- trigonal Cu$_{2}$Al$_{3}$ (P$\bar{3}$m1, no. 164), (10$\bar{1}$0) facet, 3.6 Å thin film: LDA (remark: doubtful: it includes the strain energy of another functional's geometry) surface energy per unit area 1.77 J m⁻²
- orthorhombic Mg$_{2}$CdZn$_{2}$Te$_{5}$ (Imm2, no. 44), (010) facet, 6.7 Å thin film: LDA (remark: doubtful: it includes the strain energy of another functional's geometry) surface energy per unit area 0.46 J m⁻²
- monoclinic GaAl (C2/m, no. 12), (100) facet, 4.7 Å thin film: PET-OMAD-S (machine-learned potential) surface energy per unit area 0.65 J m⁻²
- orthorhombic PtSn$_{4}$ (Ccce, no. 68), (110) facet, 5.6 Å thin film: r²SCAN+rVV10 (remark: doubtful: it includes the strain energy of another functional's geometry) surface energy per unit area 0.72 J m⁻²
- orthorhombic titanium(IV) oxide (Pnma, no. 62), (010) facet, 9.4 Å thin film: MACE-MPA-0 (machine-learned potential) (remark: doubtful) surface energy per unit area 0.53 J m⁻² [experiment: TiO2 (rutile, P42/mnm): mean surface energy 2.2 J/m² (surface enthalpy)]
- hexagonal TiGe (P6$_{3}$/mmc, no. 194), (0001) facet, 10.1 Å thin film: PBEsol (remark: doubtful: it includes the strain energy of another functional's geometry) surface energy per unit area 1.38 J m⁻²
- Si2GeN4 (P21/m), (010) surface, 4.4 Å film: PBE+D3(BJ) (remark: doubtful: it includes the strain energy of another functional's geometry) surface energy per unit area 2.83 J m⁻²
- B20 NiSi (P213), (001) surface, 6.7 Å film: PBE (remark: doubtful: it includes the strain energy of another functional's geometry) surface energy per unit area 0.82 J m⁻²
- CuPt-ordered In$_{2}$AsSb (R3m, no. 160), (11$\bar{2}$0) facet, 4.5 Å thin film: PBEsol surface energy per unit area 0.39 J m⁻²
- rock-salt lead monosulfide, (110) facet, 10.6 Å thin film: PBEsol (remark: doubtful: it includes the strain energy of another functional's geometry) surface energy per unit area 0.56 J m⁻²
- delta-tungsten mononitride (P$\bar{6}$m2, no. 187), (11$\bar{2}$0) facet, 5.7 Å thin film: PW91 (remark: doubtful: it includes the strain energy of another functional's geometry) surface energy per unit area 1.62 J m⁻²
- CsCl-type YIr, (110) facet, 9.6 Å thin film: PBEsol surface energy per unit area 1.57 J m⁻²
- orthorhombic copper silver sulfide (Cmcm, no. 63), (010) facet, 3.4 Å thin film: PET-OMAD-S+D3(BJ) (machine-learned potential) surface energy per unit area 0.68 J m⁻²
- TaWN2 (P3m1), (11-20) surface, 9.0 Å film: MACE-MPA-0 (machine-learned potential) surface energy per unit area 0.99 J m⁻²
- monoclinic AlGaO$_{3}$, (100) facet, 11.8 Å thin film: SevenNet-l3i5+D3(BJ) (machine-learned potential) surface energy per unit area 0.72 J m⁻²
- cubic NiAsSe (P2$_{1}$3, no. 198), (001) facet, 5.9 Å thin film: r2SCAN (remark: doubtful: it includes the strain energy of another functional's geometry) surface energy per unit area 0.59 J m⁻²